DFT results

Compound & Case & Theory & Remark & Result \\
\hline
amorphous-phase Hf₂Si₂O₅N₂ & reaction Si-O + HBr → Si-Br + H-O of one molecule with one Si-O bond, one representative bond, r = 1.59 Å, attacked atom Si (neighbors O ×4), leaving atom O (neighbors Si ×1, Hf ×1, bond angle 129°) & rev-vdW-DF2 on r2SCAN+rVV10 geometries & the same calculation in r2SCAN+rVV10 missed its lab check on reaction energies; a learned potential made the glass; other bonds change too; the search is unsure in glasses with a metal; the molecule splits at another bond first; the attacked bond doesn't fully break & E(product) − E(empty glass) − E(free molecule) 0.73 eV \\
reaction H2* + I* → HI* + H* on Al-terminated θ-CuAl2(001) precovered with 6.8 I per nm² & lateral cell area: 1.46 nm² & optB88-vdW//rev-vdW-DF2 & not checked against measurements; the surface itself rearranges & energy of reaction with all species adsorbed separately 0.16 eV \\
cyclo[CCHCHCHCH]* → cyclo[CCCHCHCH]* + H* on Hf/N-terminated HfN(100) & - & rev-vdW-DF2 & not checked against measurements & energy of reaction with all species adsorbed separately 0.72 eV \\
amorphous As2Se3 & reaction As-As + HF → As-F + H-As of one molecule with one As-As bond, at one 2.46 Å bond picked as typical, with the attacked As bonded to 2 Se and 1 As, and the leaving As to 2 Se and 1 As at angles of 88° and 105° to the bond & PBE0-D3(BJ) on r2SCAN+rVV10 geometries & the same calculation in r2SCAN+rVV10 missed its lab check on reaction energies; a learned potential made the glass & E(product) − E(empty glass) − E(free molecule) 0.61 eV \\
AlHI₂* → AlI₂* + H* on the Al-terminated Ni₂Al₃(10-11) surface & - & rev-vdW-DF2 & this method puts whole depositions too far uphill & energy of reaction with all species adsorbed separately 0.21 eV \\
β-Mo₂N(001) surface reaction N₂H₄(ad) + I(ad) → NH₂NH(ad) + HI(ad) (Mo/N termination) & - & r2SCAN+rVV10//rev-vdW-DF2 & not checked against measurements & energy of reaction with all species adsorbed separately 1.84 eV \\
surface reaction CH₃CH₂I_ads → CH₃CHI_ads + H_ads on Ir(111) with 11.6 × 10¹⁴ cm⁻² of preadsorbed F & lateral cell area: 1.03 nm² & r2SCAN+rVV10//rev-vdW-DF2 & not checked against measurements & energy of reaction with all species adsorbed separately -0.27 eV \\
the reaction hfac* + HI* → Hhfac* + I* on Cu(111) & Hhfac: hexafluoroacetylacetone (enol), hfac: hexafluoroacetylacetonate & rev-vdW-DF2 & not checked against measurements & energy of reaction with all species adsorbed separately -1.49 eV \\
adatom-reconstructed clean Si(111)-2×2 & reaction InCl3(g) → InCl2* + Cl* (dissociative adsorption; InCl2 goes to the Si rest atom and Cl to the Si adatom) at an adatom and the nearest rest atom (bare Si and bare Si), lateral cell area of 1.54 nm² & rev-vdW-DF2//r2SCAN+rVV10 & not checked against measurements & E_rxn (product vs. separated reactants) -2.55 eV \\
amorphous-phase InGaZnO₄ & reaction Zn-O + NH3 → Zn-NH2 + H-O of one molecule with one Zn-O bond, typical-bond average, N = 3 & rev-vdW-DF2 on r2SCAN+rVV10 geometries & the same calculation in r2SCAN+rVV10 missed its lab check on reaction energies; a learned potential made the glass; the search is unsure in glasses with a metal; at some sites the attacked bond doesn't fully break & E(product) − E(empty glass) − E(free molecule) 1.68 eV \\
amorphous-phase HfSiO₄ & reaction Si-O + NH3 → Si-NH2 + H-O of one molecule with one Si-O bond, one representative bond, r = 1.59 Å, attacked atom Si (neighbors O ×4), leaving atom O (neighbors Si ×1, Hf ×1, bond angle 157°) & rev-vdW-DF2 on r2SCAN+rVV10 geometries & the same calculation in r2SCAN+rVV10 missed its lab check on reaction energies; a learned potential made the glass; other bonds change too; the search is unsure in glasses with a metal; the attacked bond doesn't fully break & E(product) − E(empty glass) − E(free molecule) 0.48 eV \\
adsorbate-free Pt(111) & reaction Me* → CH2* + H* (ligand's decomposition on a metal; following CH4 → Me* + H), lateral cell area of 1.07 nm² & r2SCAN+rVV10 & not checked against measurements; its electronic state is in doubt & energy of reaction 0.09 eV \\
reaction dmap* → CH3N(CH3)CH2C(CH3)O* + H* on Al/Cu-terminated η2-CuAl(001) (axes b < c < a) & dmap: 1-dimethylamino-2-propoxide & optB88-vdW//rev-vdW-DF2 & not checked against measurements & energy of reaction with all species adsorbed separately 0.18 eV \\
porous organosilicate glass (SiCOH) with two methyl groups to three Si (modelled as Si27C18O45H54) & reaction Si-CH3 + CH3OH → Si-OCH3 + CH4 of one molecule with one Si-CH3 bond, at one 1.83 Å bond picked as typical, with the attacked Si bonded to 3 O and 1 C, and the leaving C to 3 H and 1 Si at angles of 110°, 110° and 112° to the bond & r2SCAN on r2SCAN+rVV10 geometries & the same calculation in r2SCAN+rVV10 missed its lab check on reaction energies; the glass is a bond-switching model & reaction energy ΔE (from the isolated molecule and bare glass, byproduct released as gas, negative if favorable) -1.17 eV \\
the reaction Si3H8* → SiH3SiH2SiH2* + H* on Ni/Si-terminated NiSi(111) precovered with 0.6 iPr-dad per nm² & 1.54 nm² cell, iPr-dad: 1,4-diisopropyl-1,4-diazabutadiene & RPBE//rev-vdW-DF2 & not checked against measurements; an adsorbed state may be short-lived & energy of reaction with all species adsorbed separately -1.00 eV \\
adsorbate-free m-HfO₂(001) & etch step *HfBr2 + HBr(g) → *HfBr2-Br + H (on 1 O), where Br is shared with Hf (HBr splitting its H-Br bond; once the site has reacted with 2 HBr), A = 1.06 nm² per surface cell & RPBE//r2SCAN+rVV10 & not checked against measurements; other bonds change too; the product isn't quite the equation's; the surface is metastable, as it has a lower form & product energy with respect to the separated reactants -0.64 eV \\